Calculations on a Zn atom (neighbours O at 1.96 and 1.96 Å; H at 1.62 and 1.72 Å; nearest metal Zn at 2.75 Å; 1.62 Å from the defect) at an O vacancy holding two H (charge 0; as two H on metals; the missing O was bonded to 4 Zn; nearest metals Zn at 1.7 Å, Zn at 1.8 Å, Zn at 2.8 Å, Zn at 2.9 Å and Zn at 3.7 Å) in amorphous Ga-Zn mixed oxide with a molar Ga-to-Zn ratio of 1:5 with LAK on r²SCAN geometries (remark: such values missed their lab check; a learned potential made the glass) yield a C_Q(⁶⁷Zn) of -16.4 MHz and an electric field gradient asymmetry parameter of 0.43.

Calculations on the electron-attachment-induced fragmentation of vapor-phase V(CF3)Cl3 into V(CF3)Cl2⁻ and neutral Cl with ωB97M-V//ωB97X-D3(BJ) (remark: not checked against measurements; far from the other functionals) yield a thermodynamic threshold energy at 0 K of -0.11 eV.

Calculations on TaF5 on an otherwise clean W(110) surface (coverage 0.88 per nm², reacted: split into TaF4 (on W) and F (on W), 1 Ta-F bond opened) with vdW-DF2 (remark: the same calculation in r2SCAN+rVV10 missed its lab check; counts from the monomer, though the vapour can be largely dimers; other products may be lower) yield an adsorption energy of the reacted state relative to the gas-phase molecule (negative if exothermic) of -1.78 eV.

With DFT-r2SCAN, we obtain for slip by [010] on (101) in TiSi [Pnma] (between atomic planes 1.02 Å apart, axes b < c < a) (remark: not checked against measurements; this method probably overstates the magnetism) an unstable SFE with out-of-plane relaxation only of 2874 mJ/m², a u_max/u_slip on the γ-line, with relaxation only perpendicular to the slip plane of 0.5 and a maximum restoring stress, relaxation along the plane normal only of 27.29 GPa.

With DFT-HSE06, we obtain for interstitial H in amorphous In-Ga-Zn oxide (In:Ga:Zn = 1:3:2) (168-atom sample no. 1, Fermi level at the conduction band minimum, against ½H2) (remark: a learned potential made the glass; not checked against measurements; includes a lasting rearrangement of the glass) a minimum E_form over sites (q = -1, hydroxyl next to 2 trapped electrons) of -0.02 eV.

Calculations on Si(CH3)2(OH)–OSi(OH)3 + H3O⁺(aq) (Si–O acid hydrolysis, low-k OSG cluster model) (3 further explicit waters, etchant at 1 mol/L, associative path) with PBE0-D3(BJ)/SMD//B3LYP-D4 (remark: this method missed its lab check; probably too high, as the hydronium must stay beside the bond) yield an overall free-energy barrier ΔG‡ (25 °C, largest climb from the reactants or any earlier minimum) of 101.9 kJ mol⁻¹ and a log10 of the per-bond transition state theory rate in s⁻¹ at 25 °C in 1 M etchant of -5.1.

Calculations on an inhibitor layer of trimethoxy(propyl)silane (bound by Si(nPr)(OMe)3 → SiC5H13O2* + CH2O* + ½ H2) on clean Mo(110) (1.54 nm² cell) with r²SCAN+rVV10 (remark: this method missed its lab check on layers' densities and losses; the first product reacted further) yield a number of molecules per unit area at saturation (until sites run out or further molecules gain over 1.5 eV less than the first) of 2.0 molecules per nm².

With r²SCAN+rVV10, we obtain for the reaction H* + H* → H2(g) (recombinative desorption) at two neighbouring atoms of a step's edge (Ge-H and Ge-H) on H-terminated Si(001)-(2×1) with nonrebonded SB steps (4.73 nm² cell) a TS distance between the two H atoms that become bonded of 0.79 Å, a R(Ge-H) in the transition-state geometry, shorter of the two bonds broken of 2.32 Å, a R(Ge-H) in the transition-state geometry, longer of the two bonds broken of 2.38 Å and a lower-bound estimate of the transition structure's imaginary frequency of 56 cm⁻¹.

Calculations on the etch step ClF3(g) → ClF (near the surface, with no covalent bond to it) + 2 F (together on the site's own Si), with the surface's Si-Si (the named bond) parted (the first reaction of ClF3 near the Si-Si back bond of (*Si)3SiF) on Si(111) with one F bonded to every outermost Si atom (1.15 nm² cell) with transition-state theory on HSE06-D3(BJ)//r²SCAN+rVV10 (remark: r2SCAN+rVV10 missed its lab check on barriers; a structure isn't fully relaxed; another bond may react more easily) yield a log10 r (r in s⁻¹ per free site) from the gas phase at 1 Torr, 25 °C of -2.6, a log10 r (r in s⁻¹ per free site) from the gas phase at 1 Torr, 250 °C of -0.6, a log10 r (r in s⁻¹ per free site) from the gas phase at 1 Torr, 600 °C of 0.6 and a base-10 logarithm of the forward rate constant in s⁻¹ at 25 °C, with the adsorbed state as the initial state of 7.3.

Calculations on a free-standing (101) film of 5 cation layers cut from tetragonal (P42/nmc) Hf0.5Zr0.5O2 (indexed on a 3.6 × 3.6 × 5.2 Å cell, Hf and Zr in alternate planes, at +3% biaxial strain, bare) with r²SCAN+rVV10 (remark: not checked against measurements; it may have no barrier to the lower form; only metastable) yield a surface stress fxx (x along the 7.37 Å cell edge, tensile > 0) of 2.41 N/m, a diagonal component of the surface stress tensor perpendicular to the 7.37 Å lattice vector (tension taken as positive) of 2.27 N/m and an absolute off-diagonal component of the surface stress tensor, with one axis along the 7.37 Å cell edge of 0.44 N/m.

Calculations on dissociative electron capture by gaseous ReOF3 to give ReOF2 + F⁻ with r²SCAN-D4//ωB97X-D3(BJ) (remark: not checked against measurements) yield a thermodynamic threshold energy at 0 K of 1.06 eV.

With r²SCAN + a Boltzmann size-effect model, we obtain for tetragonal Os2Al3 [I4/mmm] ((101) top surface, current along [010], single crystal with fully diffuse surfaces) (remark: not checked against measurements; its bulk resistivity comes from a calculation that missed its lab check) a ρ(295 K) of a square wire, w = h = 5 nm of 22.2 uOhm cm, a ρ(295 K) of a square wire, w = h = 10 nm of 16.3 uOhm cm and a ρ(295 K) of a square wire, w = h = 20 nm of 13.1 uOhm cm.

Calculations on a Ga atom (bonded to 4 O; to 5 O without the defect; 2.85 Å from the defect) at an O vacancy holding two H (charge +2; as one H on metal and a hydroxyl; the missing O was bonded to 2 In and 1 Ga; nearest metals Ga at 1.8 Å, In at 2.3 Å, In at 2.4 Å, Ga at 3.2 Å and In at 3.4 Å) in low-density a-InGaZnO4 (ρ = 5.24 g/cm³) with DFT-r2SCAN (remark: not checked against measurements; a learned potential made the glass; without the cell's charged background, about 0.2 eV higher per unit of positive charge; with the core hole its sign may differ) yield an initial-state Ga 1s core-level shift (CLS) from the mean Ga binding energy in the defect-free film of 0.10 eV and an initial-state chemical shift of the Ga 1s XPS binding energy from the same atom's defect-free value of 0.48 eV.

With r²SCAN ΔSCF on r²SCAN+rVV10 geometries, we obtain for a Xe atom (no bond to the surface) of reacted XeF2 (split into Xe (with no bond to the surface), F (with no bond to the surface) and F (on Si)) on β-Si3N4 (0001) facet functionalized with NH2 at 6.0/nm² and NH at 6.0/nm² (coverage 0.67 per nm²) (remark: its lab check passed, but had no case like this; other products may be lower) a Xe 3d5/2 core ionization energy (relative to the vacuum level of the surface with no adsorbate, calibrated using one experimental peak) of 674.28 eV.

With LDA on r²SCAN+rVV10 geometries, we obtain for an isolated MgO(110) slab of 10 cation planes built from the B1 (Fm-3m) phase (2×2 cell, with 7 H2O taken up on each face per 50 Å² cell) (remark: not checked against measurements) an energy relative to the bulk rock salt (Fm-3m) phase and free H2O at 0 K of -279.6 meV per cation.

With DD-PBE0 on r²SCAN geometries, we obtain for an excess Mg atom in non-crystalline Al2SiO5 (mean over cells' lowest sites) (remark: not checked against measurements; a learned potential made the glass; a charge between them is left out, as it didn't stay on the guest) a (+2/0) thermodynamic transition level above the valence band edge of 5.49 eV.